| Crystal | Space group | Case | Theory | Result |
|---|---|---|---|---|
| Cd3HgSe4 | Pm | -3.6% biaxial strain in the (100) plane, other dimensions held | r²SCAN | mean distance to the nearest neighbour 2.597 Å; shortest distance from Se to its first shell of neighbours 2.594 Å; longest distance from Se to its first shell of neighbours 2.623 Å |
| Ta₃W₂Mo₃ intermetallic | Pmmm, orthorhombic | +2% equibiaxial strain in (001), other strain components zero | r²SCAN | mean distance to the nearest neighbour 2.806 Å; shortest distance from Mo to its first shell of neighbours 2.799 Å; longest distance from Mo to its first shell of neighbours 2.829 Å |
| C24H18N6 | P-1 | +2.4% biaxial strain in the (010) plane, other dimensions held | HSE06+D3 | mean distance to the nearest neighbour 1.153 Å; shortest distance from H to its first shell of neighbours 1.017 Å; longest distance from H to its first shell of neighbours 1.093 Å |
| Cr₃Re₄ intermetallic | I4/mmm, tetragonal | sheared by +1.5% between the [100] and [001] axes | r²SCAN | mean distance to the nearest neighbour 2.522 Å; shortest distance from Re to its first shell of neighbours 2.545 Å; longest distance from Re to its first shell of neighbours 3.188 Å |
| InAlSbAs | Pmm2, orthorhombic | using the InGaSbAs cell parameters | r²SCAN | mean distance to the nearest neighbour 2.609 Å; mean distance from the Al site to its 4 nearest neighbours 2.587 Å |
| rubidium lithium mercury telluride (RbLiHgTe₂) | I4̄m2, tetragonal | using the CsLiHgTe₂ cell parameters | GGA-PBEsol | mean distance to the nearest neighbour 3.077 Å; mean distance from the Rb site to its 8 nearest neighbours 3.886 Å |
| PdNi₅Te₆Se₂ | R3m, rhombohedral | +2% equibiaxial strain in (0001), other strain components zero | r²SCAN | mean distance to the nearest neighbour 2.498 Å; shortest distance from Ni to its first shell of neighbours 2.368 Å; longest distance from Ni to its first shell of neighbours 2.619 Å |
| La2Ti2HfZrPt4 | C222 | on the lattice of La2Sc2HfZrPt4 | r²SCAN | mean distance to the nearest neighbour 2.827 Å; mean distance from the Ti site to its 4 nearest neighbours 2.662 Å |
| SrCoCuZn intermetallic | R3m, rhombohedral | using the SrPdCuZn cell parameters | r²SCAN | mean distance to the nearest neighbour 2.625 Å; mean distance from the Co site to its 6 nearest neighbours 2.553 Å |
| Mn2Ir3Zn | P4/mmm | on the lattice of W2Ir3Zn | GGA-PBEsol | mean distance to the nearest neighbour 2.643 Å; mean distance from the Mn site to its 12 nearest neighbours 2.693 Å |
| strontium zinc oxide (SrZn₇O₈) | P3m1, trigonal | using the CaZn₇O₈ cell parameters | r²SCAN | mean distance to the nearest neighbour 1.974 Å; mean distance from the Sr site to its 4 nearest neighbours 2.303 Å |
| Ga₂Al₄AsBi₅ | P3m1, trigonal | using the Ga₂Al₄AsSb₅ cell parameters | r²SCAN | mean distance to the nearest neighbour 2.609 Å; mean distance from the Bi site to its 4 nearest neighbours 2.660 Å |